DFT results

A surface Cu atom (bonded to 8 Cu, and to O of the adsorbate; level with the adsorbate-free surface's top heavy atom; one of 6 alike) beside reacted H2O2 (split into 2 × OH (on Cu)) on bare Cu(100) (coverage 0.99 per nm²) was studied in r2SCAN on r2SCAN+rVV10 geometries (remark: other products may be lower), where its Q_Bader of Cu (ground state) equals 0.15 e and its final-state partial charge on Cu from Bader analysis, including the charge of the core hole equals 0.62 e.